DFT results

crystal & case & functional & remark & result \\
\hline
amorphous In-Ga oxide (In:Ga = 3:1) & Ga atom (bonded to 4 O at 1.79 to 1.91 Å), defect-free, quenched sample 2 & HSE06 on r2SCAN geometries & such values missed their lab check; a learned potential made the glass & C_Q(⁷¹Ga) 16.2 MHz \\
Ga$_2$O$_3$ (amorphous) & Ga atom (bonded to 4 O at 1.78 to 1.88 Å), defect-free, melt-quenched sample 3 & r2SCAN meta-GGA & such values missed their lab check; a learned potential made the glass; the sign means little, as η is near 1 & C_Q(⁷¹Ga) 17.2 MHz; quadrupole asymmetry parameter η 0.90 \\
amorphous InGaZnO4 & Ga atom (bonded to 5 O; to 4 O without the defect; 3.34 Å from the defect) at an O vacancy holding two H (charge 0; as two H on metals; the missing O was bonded to 1 Ga and 2 Zn; nearest metals Zn at 1.5 Å, Zn at 2.7 Å, Zn at 2.8 Å, Zn at 3.5 Å and Ga at 3.5 Å) & LAK on r2SCAN geometries & such values missed their lab check; a learned potential made the glass; the structure isn't a minimum in HSE06; includes a lasting rearrangement of the glass & C_Q(⁷¹Ga) -7.9 MHz \\
amorphous In-Ga-Zn oxide (In:Ga:Zn = 1:1:2) & Ga atom (bonded to 4 O at 1.82 to 1.91 Å) (the lower in coupling of 2 such), defect-free, quenched sample 1 & HSE06 on r2SCAN geometries & such values missed their lab check; a learned potential made the glass & C_Q(⁷¹Ga) -16.4 MHz \\
amorphous indium gallium zinc oxide with an atomic ratio of In:Ga:Zn = 1:3:2 & Ga atom (bonded to 4 O; 3.96 Å from the defect) at an O vacancy holding one H (charge -1; as H on metal; the missing O was bonded to 1 In, 1 Ga and 1 Zn; nearest metals Zn at 1.8 Å, In at 2.3 Å, Ga at 2.8 Å, Zn at 3.2 Å and Ga at 3.5 Å) & LAK on r2SCAN geometries & such values missed their lab check; a learned potential made the glass; metals trap two of the electrons, and in HSE06 such forms are almost never as stable as charge +1; includes a lasting rearrangement of the glass & C_Q(⁷¹Ga) -28.4 MHz \\
amorphous indium gallium zinc oxide with an atomic ratio of In:Ga:Zn = 1:2:1 & Ga atom (bonded to 4 O; 3.73 Å from the defect) at an O vacancy holding two H (charge 0; as two H on metals; the missing O was bonded to 1 In, 2 Ga and 1 Zn; nearest metals Zn at 1.9 Å, Ga at 2.0 Å, In at 2.2 Å, Ga at 3.0 Å and Ga at 3.2 Å) & LAK on r2SCAN geometries & such values missed their lab check; a learned potential made the glass; includes a lasting rearrangement of the glass & C_Q(⁷¹Ga) 38.8 MHz \\
amorphous In-Ga-O with In:Ga = 1:2 & Ga atom (bonded to 6 O; 2.51 Å from the defect) at interstitial H (charge +1; as a hydroxyl; nearest metals Ga at 2.5 Å, Ga at 2.5 Å, Ga at 2.7 Å, Ga at 3.3 Å and Ga at 3.5 Å) & r2SCAN meta-GGA & such values missed their lab check; a learned potential made the glass & C_Q(⁷¹Ga) 7.8 MHz; quadrupole asymmetry parameter η 0.17 \\
amorphous In-Ga oxide (In:Ga = 1:1) & Ga atom (bonded to 4 O; 3.81 Å from the defect) at an O vacancy holding one H (charge +1; as H on metal; the missing O was bonded to 2 In and 1 Ga; nearest metals In at 1.8 Å, In at 2.0 Å, Ga at 2.8 Å, In at 3.6 Å and Ga at 3.7 Å) & r2SCAN meta-GGA & such values missed their lab check; a learned potential made the glass; includes a lasting rearrangement of the glass & C_Q(⁷¹Ga) -10.8 MHz; quadrupole asymmetry parameter η 0.54 \\
amorphous In-Ga-O with In:Ga = 1:5 & Ga atom (bonded to 4 O; 3.72 Å from the defect) at interstitial H (charge -1; as a hydroxyl; nearest metals Ga at 2.5 Å, Ga at 2.5 Å, Ga at 2.7 Å, Ga at 3.0 Å and Ga at 3.1 Å) & r2SCAN meta-GGA & such values missed their lab check; a learned potential made the glass; metals trap two of the electrons, and in HSE06 such forms are almost never as stable as charge +1; includes a lasting rearrangement of the glass & C_Q(⁷¹Ga) 14.3 MHz; quadrupole asymmetry parameter η 0.08 \\
amorphous indium gallium zinc oxide with an atomic ratio of In:Ga:Zn = 4:1:1 & Ga atom (bonded to 4 O; to 5 O without the defect; 2.18 Å from the defect) at an O vacancy holding one H (charge +1; as H on metal; the missing O was bonded to 3 In and 1 Ga; nearest metals In at 2.1 Å, Ga at 2.2 Å, In at 2.3 Å, In at 2.7 Å and Zn at 3.0 Å) & LAK on r2SCAN geometries & such values missed their lab check; a learned potential made the glass & C_Q(⁷¹Ga) 33.6 MHz \\
amorphous Ga-Zn-O with Ga:Zn = 1:1 & Ga atom (bonded to 4 O; 3.77 Å from the defect) at interstitial H (charge +1; as a hydroxyl; nearest metals Zn at 2.3 Å, Zn at 2.4 Å, Zn at 2.5 Å, Zn at 2.8 Å and Zn at 3.2 Å) & LAK on r2SCAN geometries & such values missed their lab check; a learned potential made the glass & C_Q(⁷¹Ga) 17.1 MHz \\
amorphous indium gallium zinc oxide with an atomic ratio of In:Ga:Zn = 3:1:2 & Ga atom (bonded to 5 O at 1.81 to 2.11 Å), defect-free, melt-quenched sample 2 & r2SCAN with semicore states & such values missed their lab check; a learned potential made the glass & C_Q(⁷¹Ga) -25.9 MHz \\